First-principles data

At the r2SCAN level, Al5 Ba3 Sn1 Sr2 (P-6m2, no. 187) shows a 450 nm reflectance of 49 %, a 550 nm reflectance of 50 %, a 633 nm reflectance of 51 % and a 650 nm reflectance of 50 %.
According to r2SCAN, Ge2 Rh1 Zr6 (P-62m, no. 189) has a 450 nm reflectance of 51 %, a 550 nm reflectance of 55 %, a 633 nm reflectance of 53 % and a 650 nm reflectance of 55 %.
At the r2SCAN level, Rh4Zn3As (P4/mmm) shows a 450 nm reflectance of 54 %, a 550 nm reflectance of 53 %, a 633 nm reflectance of 52 % and a 650 nm reflectance of 52 %.
According to r2SCAN, Ba2 Ni2 Zn1 (Immm, no. 71) has a 450 nm reflectance of 50 %, a 550 nm reflectance of 51 %, a 633 nm reflectance of 52 % and a 650 nm reflectance of 53 %.
At the r2SCAN level, LuNiSn4 (Cmmm) shows a 450 nm reflectance of 57 %, a 550 nm reflectance of 61 %, a 633 nm reflectance of 64 % and a 650 nm reflectance of 65 %.
At the r2SCAN level, Ti4C2SbSe (P-6m2) shows a 450 nm reflectance of 37 %, a 550 nm reflectance of 49 %, a 633 nm reflectance of 55 % and a 650 nm reflectance of 56 %.
According to r2SCAN, Ag2 Al2 Ga1 (P-3m1, no. 164) has a 450 nm reflectance of 85 %, a 550 nm reflectance of 87 %, a 633 nm reflectance of 86 % and a 650 nm reflectance of 86 %.
According to r2SCAN, Ir1 La1 Si1 (P2<sub>1</sub>/c, no. 14) has a 450 nm reflectance of 48 %, a 550 nm reflectance of 47 %, a 633 nm reflectance of 46 % and a 650 nm reflectance of 47 %.